{"formula": "c-indium oxide", "case": "Nᵢ, charge +1, spin 1, about C1 symmetry, nucleus: In with 6 O at 2.09 to 2.36 Å and 1 N at 2.33 Å, 2.33 Å from the atom with the most spin", "xc": "r2SCAN on HSE06 geometries", "remark": "the isotropic part lacks core polarization", "¹¹⁵In isotropic hyperfine constant [MHz]": -31.1, "¹¹⁵In dipolar hyperfine coupling T (A∥ = A_iso + 2T) [MHz]": 3.37}